Simulation summary

gaseous BH3(CO) (name: carbonyltrihydridoboron) was studied in ωB97M-V//ωB97X-D3(BJ), where its C 2p component of the MO hosting the attached electron after geometry relaxation of the anion equals 50 %, its O 2p component of the MO hosting the attached electron after geometry relaxation of the anion equals 26 %, its H 1s component of the MO hosting the attached electron after geometry relaxation of the anion equals 7 %, its C 2s component of the MO hosting the attached electron after geometry relaxation of the anion equals 4 %, its fraction of the excess-electron orbital not spanned by the occupied free-atom shells at the anion equilibrium geometry equals 10 % and its rms radius of the anion orbital holding the extra electron after geometry relaxation equals 1.7 Å. gaseous Cr(CO)4 (name: tetracarbonylchromium) was studied in ωB97M-V//ωB97X-D3(BJ), where its C 2p component of the MO hosting the attached electron after geometry relaxation of the anion equals 36 %, its Cr 3d component of the MO hosting the attached electron after geometry relaxation of the anion equals 28 %, its O 2p component of the MO hosting the attached electron after geometry relaxation of the anion equals 14 %, its Cr 4s component of the MO hosting the attached electron after geometry relaxation of the anion equals 13 %, its fraction of the excess-electron orbital not spanned by the occupied free-atom shells at the anion equilibrium geometry equals 6 % and its rms radius of the anion orbital holding the extra electron after geometry relaxation equals 2.0 Å.